InGaZnO4 (P2/m), Zn on Ga's site next to Zn on Ga's site, Ga and Zn ordered in rows, charge -1, spin 1/2, about Cs symmetry, nucleus: Zn with 4 O at 1.96 to 2.04 Å, part of the defect, 2.04 Å from the atom with the most spin, mean of 2 alike | DFT-HSE06 (remark: the isotropic part lacks core polarization) | isotropic hyperfine coupling constant of ⁶⁷Zn: -12.8 MHz | axial hyperfine parameter b(⁶⁷Zn) (where A∥ = a + 2b): -0.57 MHz
wurtzite ZnO (P63mc), N on O's site next to N on O's site, charge +1, spin 1/2, about C1 symmetry, nucleus: Zn with 3 O at 1.95 to 2.00 Å and 1 Zn at 2.57 Å, 5.25 Å from the atom with the most spin | r2SCAN on HSE06 geometries (remark: this charge is never the stable one; the isotropic part lacks core polarization) | isotropic hyperfine coupling constant of ⁶⁷Zn: 37.3 MHz | axial hyperfine parameter b(⁶⁷Zn) (where A∥ = a + 2b): 0.86 MHz